compound & space group & functional & result \\
\hline
C$_{8}$H$_{4}$O$_{4}$Zn & #14 & r2SCAN+rVV10 & energy above hull 192 meV/atom; cohesive energy 5.47 eV/atom; density 2.17 g/cm³ \\
Sc$_{4}$Ir$_{3}$Pd & #123 & r2SCAN & interband ε2 (3 eV) 6.6; interband ε2 (5 eV) 16 \\
VO(OH)$_{2}$ & #15 & r2SCAN+U+rVV10 & elastic constant (C44) 65.0 GPa; elastic constant (C55) 57.1 GPa; elastic constant (C66) 70.9 GPa; elastic constant (C15) -7.6 GPa; elastic constant (C25) -6.3 GPa; elastic constant (C35) -39.7 GPa \\
Rb$_{2}$TeBr$_{4}$F$_{2}$ & #12 & r2SCAN+rVV10 & volume 28.9 Å³/atom \\
Fe4RhIr & C2/m & r2SCAN & magnetisation 2.11 T; spin polarisation at Fermi level -49 % \\
CoVSe$_{4}$ & #8 & r2SCAN+rVV10 & mean Bader charge (Co) 0.49 e; mean Bader charge (V) 1.40 e; mean Bader charge (Se) -0.47 e \\
Rb$_{2}$K$_{2}$BeAs$_{2}$ & #166 & r2SCAN+rVV10 & electron density of states mass 0.29 m_e; effective density of conduction states at 300 K 3.9e+18 per cm³; distance to the next conduction band 1.79 eV; hole mass 2.7 m_e; hole density of states mass 6.3 m_e; effective density of valence states at 300 K 4e+20 per cm³ \\
MgSbH & P2/m & HSE06 & calculated band gap 0.00 eV \\
Pb$_{2}$(CO$_{3}$)F$_{2}$ & #60 & HSE06 & calculated band gap 4.91 eV \\
K$_{8}$Cr$_{4}$UO$_{18}$(NO$_{3}$)$_{2}$ & #2 & r2SCAN & r2SCAN gap without the coupling 2.59 eV \\
Gd2MoO6 & I41/acd & r2SCAN & nearest neighbours (Mo–O) 1.78 Å; nearest neighbours (Gd–O) 2.26 Å \\
Cu$_{2}$InS$_{3}$ & #43 & r2SCAN & plasma frequency 2.28 eV; rms Fermi velocity 2.96 ×10⁵ m/s; resistivity times mean free path 29.9 ×10⁻¹⁶ Ω m²; lowest plasma frequency 1.98 eV; highest plasma frequency 2.48 eV; resistivity times mean free path along best axis 24.6 ×10⁻¹⁶ Ω m² \\
NaBaBS$_{3}$ & #12 & r2SCAN & energy above hull 0.0 meV/atom; cohesive energy 4.51 eV/atom; density 3.20 g/cm³ \\
ordered BaGa$_{2.5}$Al$_{1.5}$ & #115 & r2SCAN & interband ε2 (3 eV) 18; interband ε2 (5 eV) 4.7 \\
Tl$_{3}$AtBr$_{2}$ & #71 & r2SCAN shifted to the HSE06 gap + spin-orbit coupling & refractive index at 589 nm (along a) 2.89; refractive index at 589 nm (along b) 3.01; refractive index at 589 nm (along c) 2.86 \\
RaBe$_{2}$As$_{2}$ & #139 & r2SCAN & field gradient Vzz (Ra) -16.8 ×10²¹ V/m²; field gradient's asymmetry (Ra) 0.00; field gradient Vzz (Be) 0.00 ×10²¹ V/m²; field gradient Vzz (As) -1.90 ×10²¹ V/m²; field gradient's asymmetry (As) 0.00; quadrupole coupling size (As) 14.3 MHz \\
La4AsTe2S & P2/m & r2SCAN+rVV10 & states at Fermi level with spin-orbit coupling 0.44 per eV per atom \\
Pt5IrSe12 & C2/m & r2SCAN+rVV10 & nearest neighbours (Ir–Se) 2.49 Å; nearest neighbours (Pt–Se) 2.51 Å \\
Sc2Ni3Si & R-3m & r2SCAN & nearest neighbours (Ni–Si) 2.40 Å; nearest neighbours (Sc–Ni) 2.80 Å \\
LaAt$_{4}$ & #2 & r2SCAN+rVV10 & field gradient Vzz (La) -4.83 ×10²¹ V/m²; field gradient's asymmetry (La) 0.44; quadrupole coupling size (La) 24.0 MHz; highest NQR line (La) 5.05 MHz \\
Ba$_{3}$Zn$_{4}$Ge$_{4}$ & #71 & r2SCAN & plasma frequency 2.27 eV; rms Fermi velocity 4.62 ×10⁵ m/s; resistivity times mean free path 47.9 ×10⁻¹⁶ Ω m²; lowest plasma frequency 1.01 eV; highest plasma frequency 2.82 eV; resistivity times mean free path along best axis 31.3 ×10⁻¹⁶ Ω m² \\
Mg$_{3}$Ni$_{2}$Si & #227 & r2SCAN & mean Bader basin volume (Mg) 6.8 Å³; mean Bader basin volume (Ni) 25.2 Å³; mean Bader basin volume (Si) 17.7 Å³ \\
Rb$_{4}$KCu$_{3}$F$_{12}$ & #139 & r2SCAN & volume 15.2 Å³/atom \\
Li$_{2}$RhO$_{3}$ & #70 & r2SCAN & formation energy -1.58 eV/atom \\
MnSO$_{4}$ & #31 & r2SCAN+U shifted to the HSE06 gap & refractive index at long wavelengths 1.69; electronic permittivity 2.86; refractive index at 589 nm 1.71; birefringence at long wavelengths 0.020; birefringence at 589 nm 0.020; Abbe number 68 \\
AuO & #12 & r2SCAN+rVV10 & electron mass within layers 0.93 m_e; electron density of states mass 3.4 m_e; effective density of conduction states at 300 K 1.6e+20 per cm³; distance to the next conduction band 3.71 eV; hole mass 0.87 m_e; hole mass within layers 0.61 m_e \\
C$_{4}$H$_{7}$LiO$_{2}$ & #14 & r2SCAN+rVV10 shifted to the HSE06 gap & refractive index at 589 nm (at 36° from a) 1.49; refractive index at 589 nm (at 33° from c) 1.55; refractive index at 589 nm (along b) 1.57 \\
Sc$_{4}$CoIr$_{2}$ & #166 & r2SCAN & states at Fermi level with spin-orbit coupling 0.67 per eV per atom; cohesive energy with spin-orbit coupling 5.52 eV/atom \\
Hf$_{3}$Ti$_{2}$Al$_{3}$ & #193 & r2SCAN & shear modulus 75.2 GPa; Young's modulus 187 GPa; Poisson ratio 0.24; density 7.91 g/cm³; hydrostatic bulk modulus 119 GPa; universal anisotropy index 0.05 \\
ZnTeF$_{6}$ & #148 & r2SCAN shifted to the HSE06 gap & refractive index at long wavelengths 1.70; electronic permittivity 2.88; refractive index at 589 nm 1.73; birefringence at long wavelengths 0.010; birefringence at 589 nm 0.010; Abbe number 27 \\
MnCoSn4 & I422 & r2SCAN & states at the Fermi level per eV per atom of its element (Mn 3d) 0.36; states at the Fermi level per eV per atom of its element (Co 3d) 0.41; states at the Fermi level per eV per atom of its element (Sn 5s) 0.053; states at the Fermi level per eV per atom of its element (Sn 5p) 0.12 \\
TlOsO3 & R-3 & r2SCAN+rVV10 shifted to the HSE06 gap & calculated onset above band gap 0.07 eV; onset of direct absorption at 10 per μm 2.25 eV; direct absorption at 589 nm 2.7 per μm; efficiency of an ideal solar cell 0.5 μm thick by direct absorption 20.7 % \\